Computed values

V2FeGe in Ama2, orthorhombic; r²SCAN (remark: metallic, and in good metals electrons carry most of the heat); ratio of bulk modulus to shear modulus: 1.69; longitudinal elastic wave velocity (vl): 6.39 km/s; shear sound velocity: 3.67 km/s; Debye sound velocity vD: 4.08 km/s; θ_Debye: 520 K; κph,min: 1.4 W m-1 K-1
Li3AuO3 in P4_2/mnm, tetragonal; r2SCAN shifted to the HSE06 gap; static refractive index n(0): 2.05; high-frequency relative permittivity: 4.20; refractive index at 589 nm: 2.13; double refraction at long wavelengths: 0.405; birefringence (λ = 589 nm): 0.467; Abbe number: 18